We ran r²SCAN+rVV10 on monoclinic EuYCl4 (C2/c) and found that its atomic volume is 24.8 Å³ per atom. We ran DFT-r2SCAN on V3Rh (Pm-3n) and found that its G-modulus is 115 GPa, its modulus of elasticity in tension is 297 GPa, its Poisson ratio (ν) is 0.29, its crystal density is 7.94 g/cm^3, its B is 234 GPa and its universal anisotropy is 0.29. When Y3RuIr2 (P-3m1) is calculated with DFT-r2SCAN, the G-modulus is 58.8 GPa, the modulus of elasticity in tension is 154 GPa, the Poisson ratio (ν) is 0.31, the crystal density is 10.5 g/cm^3, the B is 134 GPa and the universal anisotropy is 0.00. When rhombohedral YbHfP2 (R-3m) is calculated with DFT-HSE06, the calculated band gap Eg is 0.00 eV. When CrRuF6 (R-3) is calculated with DFT-HSE06, the calculated band gap Eg is 2.71 eV. We ran DFT-r2SCAN on Pa5S6 (C2/m) and found that its formation energy from the elements is -1.80 eV/atom. When tetragonal K3OBr (P4/mbm) is calculated with r²SCAN+rVV10, the atomic volume is 27.3 Å³ per atom. When rhombohedral Ho2SiAt2 (R-3m) is calculated with r²SCAN+rVV10 (remark: 4f levels left out), the energy above hull (E_hull) is 0.0 meV per atom, the crystal density is 7.83 g/cm^3 and the formation energy with SOC is -1.088 eV/atom.